Calculated properties

Q: What does derived from HSE06, and from the study of doping limits (r2SCAN+rVV10, against HSE06's band edges) give for ZnInAsSe (Pmn21)?
A: The span between the two doping limits is 1.29 eV.

Task: estimate the derived from HSE06, and from the study of doping limits (r2SCAN, against HSE06's band edges) result for AgGaSeS (Cc).
Answer: span between the two doping limits 1.46 eV

Task: estimate the derived from HSE06, and from the study of doping limits (r2SCAN, against HSE06's band edges) result for chalcopyrite magnesium silicon arsenide (I-42d).
Answer: span between the two doping limits 1.71 eV

Q: What does derived from HSE06, and from the study of doping limits (r2SCAN+rVV10, against HSE06's band edges) give for SmGaTe2 (P21/m)?
A: The span between the two doping limits is 0.91 eV.